Within r2SCAN+U with independent particles and r2SCAN+U's gap, at long wavelengths, FeVO3 in No. 155 is found to have a zero-frequency birefringence at the independent-particle level of 0.047 and a long-wavelength refractive index (IPA) of 3.19.